Calculated properties

A C atom (bonded to H and C, and to 2 Ir of the surface) of intact adsorbed C2H2 on (111) surface of iridium with 25% of its fcc hollows occupied by oxygen in a 2×2 superstructure (adsorbate coverage of 0.98 per nm²) was studied in r2SCAN ΔSCF on r2SCAN+rVV10 geometries (remark: a bond of the surface opens), where its core-level C 1s binding energy (from the Fermi level, calibrated to one measured line) equals 283.36 eV.